| Compound | Method | Remark | Result |
|---|---|---|---|
| gas-phase reaction Rh(NH2)Cl2 + NH3 → Rh(NH2)2Cl + HCl | collision-limit rate theory on PW6B95-D3(BJ)//ωB97X-D3(BJ) | the same calculation in ωB97M-V missed its lab check on rates; no saddle was found, and the real rate may be far lower; needs a change of spin, so may be far slower; the pair may be trapped as a complex; a second search found a slower path, over a saddle | upper bound on log10(k_∞/cm³ molecule⁻¹ s⁻¹) on the singlet surface at 100 °C -15.7; upper bound on log10(k_∞/cm³ molecule⁻¹ s⁻¹) on the singlet surface at 200 °C -14.5; upper bound on log10(k_∞/cm³ molecule⁻¹ s⁻¹) on the singlet surface at 300 °C -13.7; upper bound on log10(k_∞/cm³ molecule⁻¹ s⁻¹) on the singlet surface at 400 °C -13.1 |
| the gas-phase ligand exchange NiCl2 + In(CH3)3 → Ni(CH3)Cl + In(CH3)2Cl | collision-limit rate theory on r²SCAN-D4//ωB97X-D3(BJ) | not checked against measurements; no saddle was found, and the real rate may be far lower; the pair may be trapped as a complex | upper bound on log10 k_HPL at 100 °C (k in cm³/molecule/s) -9.6; upper bound on log10 k_HPL at 200 °C (k in cm³/molecule/s) -9.6; upper bound on log10 k_HPL at 300 °C (k in cm³/molecule/s) -9.5; upper bound on log10 k_HPL at 400 °C (k in cm³/molecule/s) -9.5 |
| the gas-phase protolysis Al(OH)Cl2 + H2O → Al(OH)2Cl + HCl | collision-limit rate theory on CCSD(T)//ωB97X-D3(BJ) | the same calculation in ωB97M-V missed its lab check on rates; no saddle was found, and the real rate may be far lower | upper bound on log10 k_HPL at 100 °C (k in cm³/molecule/s) -12.0; upper bound on log10 k_HPL at 200 °C (k in cm³/molecule/s) -11.4; upper bound on log10 k_HPL at 300 °C (k in cm³/molecule/s) -11.1; upper bound on log10 k_HPL at 400 °C (k in cm³/molecule/s) -10.8 |
| the gas-phase insertion TaI5 + GeH2 → Ta(GeH2I)I4 | collision theory for hard spheres 5 Å across | not checked against measurements; no saddle was found, and the real rate may be far lower; one step's saddle wasn't found in DFT; may be far slower at low pressure | upper bound on log10 k_HPL at 100 °C (k in cm³/molecule/s) -9.6; upper bound on log10 k_HPL at 200 °C (k in cm³/molecule/s) -9.5; upper bound on log10 k_HPL at 300 °C (k in cm³/molecule/s) -9.5; upper bound on log10 k_HPL at 400 °C (k in cm³/molecule/s) -9.4 |
| gas-phase oxidative addition Rh(EtCp) + SiH2Cl2 → RhH(SiHCl2)(EtCp) | collision theory for hard spheres 5 Å across | not checked against measurements; no saddle was found, and the real rate may be far lower; needs a change of spin, so may be far slower; may be far slower at low pressure | upper bound on log10(k_∞/cm³ molecule⁻¹ s⁻¹) on the singlet surface at 100 °C -9.6; upper bound on log10(k_∞/cm³ molecule⁻¹ s⁻¹) on the singlet surface at 200 °C -9.5; upper bound on log10(k_∞/cm³ molecule⁻¹ s⁻¹) on the singlet surface at 300 °C -9.5; upper bound on log10(k_∞/cm³ molecule⁻¹ s⁻¹) on the singlet surface at 400 °C -9.4 |